α-Al$_2$O$_3$ (R$\bar{3}$c), Ge–Hf defect pair ($\mathrm{Ge_{Al}}$–$\mathrm{Hf_{Al}}$), lowest formation energy configuration for each q by DD-r2SCAN (remark: not checked against measurements) => lowest principal value of the elastic dipole (positive if it expands the crystal) (charge -2, Fermi level at the valence band top) 17.9 eV, middle principal value of the elastic dipole (positive if it expands the crystal) (charge -2, Fermi level at the valence band top) 65.0 eV, highest principal value of the elastic dipole (positive if it expands the crystal) (charge -2, Fermi level at the valence band top) 65.0 eV
cubic BP (F$\bar{4}$3m), antiphase boundary on (112), two-boundary supercell (inequivalent boundaries), periodic length 30 Å by TASK on r2SCAN geometries (remark: not checked against measurements) => computed band gap narrowing 0.555 eV, valence band edge relative to the perfect crystal's 0.201 eV, conduction band edge relative to the perfect crystal's -0.354 eV
amorphous Ga-Zn-O with Ga:Zn = 1:5, O atom (bonded to 1 Ga and 3 Zn at 1.85 to 2.24 Å), quenched sample no. 3, free of defects by r2SCAN with semicore states (remark: such values missed their lab check; a learned potential made the glass) => quadrupole coupling C_Q of ¹⁷O 3.46 MHz
cubic BAs, substitutional Fe on the B site, total magnetization (μB): 5 for q = 0, 4 for q = -1 by HISS (remark: the spin is unsure) => mass-weighted displacement ΔQ between the charge states (0/-1) 0.44 amu^½ Å, largest displacement of an atom between the charge states (0/-1) 0.02 Å
c-Si, Au–S defect pair ($\mathrm{Au_{Si}}$–$\mathrm{S_{Si}}$), total magnetization (μB): 2 for q = +1, 1 for q = 0 by DD-r2SCAN (remark: the spin is unsure; such barriers missed their lab check, and real ones can be far lower) => Marcus capture barrier (electron capture at charge +1) 0.36 eV, Marcus capture barrier (hole capture at charge 0) 0.22 eV
4H-SiC (P6$_3$mc), Sc–C defect pair ($\mathrm{Sc_{Si}}$–$\mathrm{C_{i}}$), 4H polytype, charge -1, on the Si site with 4 C at 1.88 to 1.89 Å and the C site with 4 Si at 1.89 Å, atom: Sc with 6 C at 2.10 to 2.72 Å, part of the defect by DFT-r2SCAN => Bader charge of Sc (ground state) 1.64 e
amorphous Ta$_2$O$_5$ with one added Ir atom, net charge +3, Fermi energy at midgap, cell average over ground-state sites by HSE06 on r2SCAN geometries (remark: not checked against measurements; a learned potential made the glass) => solution energy (against a free Ir atom) -5.06 eV
gas-phase ion-pair formation e⁻ + CoCp(py) → CoCp⁻ + pyridine⁺ + e⁻, py: pyridine by r2SCAN-D4//ωB97X-D3(BJ) (remark: not checked against measurements; a structure keeps a stray imaginary mode) => thermochemical threshold energy at 0 K 9.64 eV